KHTeOF₄ in P2₁ | DFT-r2SCAN | E_form: -2.2 eV/atom
nickel silicide Ni₃Si₄ in R-3m | DFT-r2SCAN | E_form: -0.4 eV/atom
rubidium thallium bismuth fluoride Rb₂TlBiF₆ in P2₁/c | DFT-r2SCAN | E_form: -2.6 eV/atom
lanthanum tin telluride La₂SnTe₄ in C2/m | r2SCAN+rVV10 | E_form: -1.3 eV/atom
C₇H₈N₂O₃ in Pnma | r2SCAN+rVV10 | E_form: -0.2 eV/atom
YCo₃Sn₂ intermetallic in P6/mmm | DFT-r2SCAN | E_form: 0.0 eV/atom
rubidium thallium cadmium fluoride Rb₂TlCd₂F₇ in I4/mmm | DFT-r2SCAN | E_form: -2.6 eV/atom
CaLa₃Co intermetallic in Pm-3m | DFT-r2SCAN | E_form: 0.0 eV/atom